DFT results

non-crystalline In–Ga–Zn oxide with [In]:[Ga]:[Zn] = 4:1:1, In atom (bonded to 6 O; 3.85 Å from the defect) at an O vacancy (charge 0; the missing O was bonded to 4 In; nearest metals In at 1.9 Å, In at 2.2 Å, In at 2.3 Å, In at 2.7 Å and In at 3.9 Å)
functional: HSE06 on r²SCAN geometries
remark: such values missed their lab check, which had only other elements; a learned potential made the glass
quadrupole coupling C_Q of ¹¹⁵In: -209 MHz

amorphous ternary oxide containing indium and gallium in a mole ratio of 3 to 1, In atom (bonded to 6 O at 2.05 to 2.49 Å), quenched structure 7, no defects
functional: HSE06 on r²SCAN geometries
remark: such values missed their lab check, which had only other elements; a learned potential made the glass
quadrupole coupling C_Q of ¹¹⁵In: -217 MHz

amorphous ternary oxide containing indium and zinc in a mole ratio of 2 to 1, In atom (bonded to 5 O at 2.06 to 2.28 Å), quenched structure 4, no defects
functional: HSE06 on r²SCAN geometries
remark: such values missed their lab check, which had only other elements; a learned potential made the glass; the sign means little, as η is near 1
quadrupole coupling C_Q of ¹¹⁵In: -211 MHz

non-crystalline In–Ga–Zn oxide with [In]:[Ga]:[Zn] = 3:2:1, In atom (bonded to 6 O; 2.92 Å from the defect) at interstitial H (charge +1; as a hydroxyl; nearest metals Zn at 2.4 Å, Ga at 2.5 Å, Zn at 2.5 Å, In at 2.9 Å and In at 3.1 Å)
functional: LAK on r²SCAN geometries
remark: such values missed their lab check, which had only other elements; a learned potential made the glass
quadrupole coupling C_Q of ¹¹⁵In: 169 MHz

amorphous In-Zn oxide (In:Zn = 1:1), In atom (bonded to 5 O; 3.39 Å from the defect) at an O vacancy with one H 3.6 Å away (charge -1; as H on metal; the missing O was bonded to 1 In and 3 Zn; the metals nearest to the vacant site are In at 2.0 Å, Zn at 2.1 Å, In at 2.4 Å, In at 2.6 Å and Zn at 3.1 Å)
functional: r²SCAN
remark: such values missed their lab check, which had only other elements; a learned potential made the glass; it may ionize in a larger cell; metals trap two of the electrons, and in HSE06 such forms are almost never as stable as charge +1
quadrupole coupling C_Q of ¹¹⁵In: 245 MHz
field-gradient asymmetry η: 0.45

non-crystalline In–Ga–Zn oxide with [In]:[Ga]:[Zn] = 1:4:1, In atom (bonded to 6 O at 2.03 to 2.41 Å), quenched structure 4, no defects
functional: r²SCAN
remark: such values missed their lab check, which had only other elements; a learned potential made the glass
quadrupole coupling C_Q of ¹¹⁵In: -252 MHz
field-gradient asymmetry η: 0.39

amorphous ternary oxide containing indium and zinc in a mole ratio of 1 to 2, In atom (bonded to 6 O at 2.13 to 2.32 Å), quenched structure 7, no defects
functional: r²SCAN
remark: such values missed their lab check, which had only other elements; a learned potential made the glass
quadrupole coupling C_Q of ¹¹⁵In: -155 MHz
field-gradient asymmetry η: 0.37

non-crystalline In–Ga–Zn oxide with [In]:[Ga]:[Zn] = 1:3:6, In atom (neighbours O at 2.10, 2.13, 2.17 and 2.20 Å; H at 1.87 Å; nearest metal Ga at 3.24 Å; 1.86 Å from the defect) at an O vacancy holding one H (charge +1; as H on metal; the missing O was bonded to 3 In and 1 Zn; nearest metals In at 2.2 Å, In at 2.5 Å, Zn at 2.5 Å, In at 2.5 Å and In at 3.0 Å)
functional: r²SCAN
remark: such values missed their lab check, which had only other elements; a learned potential made the glass
quadrupole coupling C_Q of ¹¹⁵In: 175 MHz
field-gradient asymmetry η: 0.80

non-crystalline In–Ga–Zn oxide with [In]:[Ga]:[Zn] = 1:2:1, In atom (with a share of the trapped electrons; neighbours O at 2.21, 2.25, 2.30, 2.31 and 2.32 Å; nearest metal Ga at 2.75 Å; 1.69 Å from the defect) at an O vacancy with one H 2.3 Å away (charge -1; as H on metal; the missing O was bonded to 1 In, 2 Ga and 1 Zn; the metals nearest to the vacant site are Ga at 1.6 Å, In at 1.7 Å, Ga at 2.5 Å, Zn at 2.6 Å and In at 3.7 Å)
functional: HSE06 on r²SCAN geometries
remark: such values missed their lab check, which had only other elements; a learned potential made the glass; metals trap two of the electrons, and in HSE06 such forms are almost never as stable as charge +1
quadrupole coupling C_Q of ¹¹⁵In: -196 MHz
field-gradient asymmetry η: 0.33

non-crystalline In–Ga–Zn oxide with [In]:[Ga]:[Zn] = 10:1:1, In atom (bonded to 6 O; 3.49 Å from the defect) at interstitial H (charge -1; as a hydroxyl; nearest metals In at 2.6 Å, In at 2.6 Å, In at 2.8 Å, In at 2.9 Å and Zn at 2.9 Å)
functional: LAK on r²SCAN geometries
remark: such values missed their lab check, which had only other elements; a learned potential made the glass; metals trap two of the electrons, and in HSE06 such forms are almost never as stable as charge +1; includes a lasting rearrangement of the glass; the sign means little, as η is near 1
quadrupole coupling C_Q of ¹¹⁵In: -138 MHz

non-crystalline In–Ga–Zn oxide with [In]:[Ga]:[Zn] = 3:1:1, In atom (bonded to 6 O; 3.71 Å from the defect) (the higher in coupling of 2 such) at an O vacancy holding one H (charge -1; as H on metal; the missing O was bonded to 2 In, 1 Ga and 1 Zn; nearest metals Zn at 2.0 Å, Ga at 2.1 Å, In at 2.3 Å, In at 2.5 Å and In at 3.2 Å)
functional: r²SCAN
remark: such values missed their lab check, which had only other elements; a learned potential made the glass; it may ionize in a larger cell; metals trap two of the electrons, and in HSE06 such forms are almost never as stable as charge +1
quadrupole coupling C_Q of ¹¹⁵In: 212 MHz
field-gradient asymmetry η: 0.10

non-crystalline In–Ga–Zn oxide with [In]:[Ga]:[Zn] = 2:1:2, In atom (bonded to 5 O; 2.75 Å from the defect) at two interstitial H from a split H2 (charge 0; as one H on metal and a hydroxyl; the metals nearest to either H are Zn at 1.6 Å, In at 2.7 Å, In at 2.8 Å, Zn at 2.8 Å and In at 3.1 Å)
functional: r²SCAN
remark: such values missed their lab check, which had only other elements; a learned potential made the glass
quadrupole coupling C_Q of ¹¹⁵In: 80 MHz
field-gradient asymmetry η: 0.61

non-crystalline In–Ga–Zn oxide with [In]:[Ga]:[Zn] = 2:1:3, In atom (bonded to 6 O; 3.62 Å from the defect) at interstitial H (charge -1; as H on metal; nearest metals Zn at 1.9 Å, In at 1.9 Å, Zn at 2.1 Å, Zn at 2.2 Å and In at 3.4 Å)
functional: r²SCAN
remark: such values missed their lab check, which had only other elements; a learned potential made the glass; usually not the lowest form at this charge; includes a lasting rearrangement of the glass
quadrupole coupling C_Q of ¹¹⁵In: 71 MHz
field-gradient asymmetry η: 0.05

amorphous ternary oxide containing indium and zinc in a mole ratio of 5 to 1, In atom (bonded to 5 O; 3.51 Å from the defect) at an O vacancy holding two H (charge 0; as two H on metals; the missing O was bonded to 2 In and 1 Zn; nearest metals Zn at 2.0 Å, In at 2.2 Å, In at 2.5 Å, Zn at 2.7 Å and In at 3.5 Å)
functional: r²SCAN
remark: such values missed their lab check, which had only other elements; a learned potential made the glass; includes a lasting rearrangement of the glass
quadrupole coupling C_Q of ¹¹⁵In: -176 MHz
field-gradient asymmetry η: 0.45

amorphous In-Ga-Zn oxide (In:Ga:Zn = 5:1:3), In atom (bonded to 5 O at 2.04 to 2.36 Å), defect-free, quenched sample 6
functional: r²SCAN
remark: such values missed their lab check, which had only other elements; a learned potential made the glass
quadrupole coupling C_Q of ¹¹⁵In: -174 MHz
field-gradient asymmetry η: 0.87

non-crystalline In–Ga–Zn oxide with [In]:[Ga]:[Zn] = 2:1:1, In atom (bonded to 5 O; to 6 O without the defect; 3.23 Å from the defect) at an O vacancy holding two H (charge 0; as two H on metals; the missing O was bonded to 3 In; nearest metals In at 1.9 Å, In at 2.1 Å, In at 2.3 Å, In at 3.1 Å and Ga at 3.4 Å)
functional: LAK on r²SCAN geometries
remark: such values missed their lab check, which had only other elements; a learned potential made the glass
quadrupole coupling C_Q of ¹¹⁵In: 254 MHz